crystal  symmetry  theory  remark  ΔEf [eV per atom]  measured
CsScV2O7  Pmc21  PBE+U  -  -2.70  -
SnGeCS  R3m, rhombohedral  GGA-PBEsol  -  0.62  -
tetragonal TlInSe2  I4/mcm, tetragonal  DFT-LDA  doubtful: it includes the strain energy of another functional's geometry  -0.44  -
W2HfSnS8  C2/m, monoclinic  r2SCAN meta-GGA  doubtful: it includes the strain energy of another functional's geometry  -0.82  -
Ta2Nb2CN3  P4/mmm, tetragonal  GGA-PBEsol  doubtful: it includes the strain energy of another functional's geometry  -1.10  -
Cu2O  Pn-3m  GGA-PBE  -  -0.39  formation enthalpy = -40 kcal/mol, or -0.578 eV/atom
InB3N3P  P3m1, trigonal  PBE+D3(BJ)  -  0.35  -
RuNiGe2  P21, monoclinic  SevenNet-l3i5 (machine-learned potential)  -  -0.29  -
B2 RbBr  -  DFT-LDA  -  -2.17  RbBr (Fm-3m): formation enthalpy = -394.59 kJ/mol (298 K)
AgPbCr2F9  C2/c, monoclinic  PBE+U  -  -2.70  -
WAs2  I4/mmm, tetragonal  MACE-MPA-0 (machine-learned potential)  doubtful: it includes the strain energy of another functional's geometry  0.22  -
Pt3Zn3Sn2  R3m, rhombohedral  PW91  doubtful: it includes the strain energy of another functional's geometry  -0.21  -